First-principles data

Mo2C (Pbcn), Ru diffusing interstitially, setting with a shortest and b longest; optB86b-vdW on r2SCAN geometries (remark: not checked against measurements; a lower, disordered structure isn't counted); migration barrier (along [001]) 0.67 eV; migration barrier (in all three dimensions) 1.50 eV; solution energy at the highest saddle (against bulk Ru) 5.90 eV
AlRu (Pm-3m), Al_Ru–V_Ru defect complex; r2SCAN (remark: this method missed its lab check on diffusion in compounds; uses lower magnetic states in which it wasn't relaxed); migration barrier 2.36 eV; activation energy of diffusion, formation plus migration (stoichiometric crystal at 300 °C) 4.66 eV
monoclinic ZrO2 (P21/c), Ge migration by the interstitial mechanism, path: the lowest for long-range travel within one plane, charge +4; HSE06 (remark: not checked against measurements); migration barrier 2.77 eV
diamond cubic Si (Fd-3m), Ta migration by the interstitial mechanism, path: the lowest for long-range travel, charge +1; HSE06; migration barrier 2.33 eV
TiB2 (P6/mmm), Cu diffusing interstitially; HSE06 on r2SCAN geometries (remark: not checked against measurements; a hybrid on so coarse a k-mesh is unreliable in a metal); migration barrier (within the (001) plane) 1.12 eV
Re2Al (I4/mmm), Re on Al's site paired with one Al vacancy; r2SCAN (remark: this method missed its lab check on diffusion in compounds; uses lower magnetic states in which it wasn't relaxed); migration barrier (in the basal plane) 3.47 eV; activation energy of diffusion, formation plus migration (in the basal plane, stoichiometric crystal at 300 °C) 7.47 eV; migration barrier counted from the lowest metastable state on its path (in the basal plane) 3.22 eV; migration barrier (along c) 4.81 eV; activation energy of diffusion, formation plus migration (along c, stoichiometric crystal at 300 °C) 8.82 eV; migration barrier counted from the lowest metastable state on its path (along c) 4.58 eV
AlZr3 (Pm-3m), paired Zr and Al vacancies; PBEsol (remark: the same calculation in r2SCAN missed its lab check on diffusion in compounds; a lower path may exist); migration barrier 1.71 eV; activation energy of diffusion, formation plus migration (stoichiometric crystal at 300 °C) 5.96 eV
HfN (Fm-3m), vacancy-mediated Ag diffusion, substituting for N, as a complex with a vacant N site; optB86b-vdW on r2SCAN geometries (remark: not checked against measurements; activation energies built on it missed their lab check); migration barrier (in all three dimensions) 3.30 eV; top of the highest hop in which the guest moves (above the lowest guest-vacancy pair) 3.02 eV